Calculated properties

formula  case  theory  remark  E$_{B}$ − ⟨E$_{B}$⟩ for Si 2p (average taken inside the Si layer) [eV]
structural model 3 of SiO$_{2}$ on (001)-oriented Si  Si atom (bonded to 4 O at 1.61 to 1.62 Å; 5.8 Å into the amorphous SiO2 from the interface) in a stack  r²SCAN ΔSCF on HSE06 geometries  atoms' shifts narrowly missed their lab check; one small model of the interface; the frozen core made Si's shifts 12% too large in test molecules; includes this model's interface dipole  4.26